DFT (r2SCAN) gives Co2ZnGa5 (space group P42/m) a mean Bader basin volume (Co) of 13.2 Å³, a mean Bader basin volume (Zn) of 14.2 Å³ and a mean Bader basin volume (Ga) of 16.2 Å³.
hybrid DFT (HSE06) gives potassium sesquioxide (K4(O2)3) (space group Cc) a calculated band gap of 0.27 eV.